At the rev-vdW-DF2 level, the band of the rock of CH3 bonded to C (the 2nd highest in wavenumber of 5 such; 2 modes per cell) at the reacting site after the step O-HfCl3* + tBuOH → O-HfCl2(OtBu)* + HCl (earlier: HfCl4 binds at O-H and loses Cl as HCl) on α-cristobalite SiO2(101) slab bearing 4.9 single silanols (≡Si-OH) per square nanometer of surface (cell area 1.6 nm²) (remark: such values missed their lab check in r2SCAN+rVV10; the product may have lower forms) shows an intensity-weighted harmonic frequency ΣI_iω_i/ΣI_i of 1016 cm⁻¹.